Formula	Space group	Case	Functional	Remark	Result
GaAs (gallium(III) arsenide)	-	complex of a H interstitial defect and a substitutional Be impurity at the Ga site, charge 0, C3v symmetry	r2SCAN	-	d(H–As) at the defect (64-atom host supercell, 1 k-point) 1.530 Å; d(Be–H) at the defect (64-atom host supercell, 1 k-point) 1.736 Å; net μ_spin 0 μB
CdTe (cadmium telluride)	-	complex of a H interstitial defect and a substitutional As impurity at the Te site, charge 0, C3v symmetry	RPBE at r2SCAN's lattice	-	d(H–As) at the defect (64-atom host supercell, 1 k-point) 1.548 Å
zinc-blende AlAs	F-43m	interstitial H, charge +1, Cs but nearly C3v symmetry	RPBE at r2SCAN's lattice	-	d(H–As) at the defect (64-atom host supercell, 1 k-point) 1.569 Å
cubic BAs	F-43m	interstitial H next to interstitial H, charge 0, C3v symmetry	r2SCAN	the cell may be too small	d(H–As) at the defect (64-atom host supercell, 1 k-point) 1.503 Å; shortest H–B bond length at the defect (64-site supercell, single k-point) 1.179 Å; net μ_spin 0 μB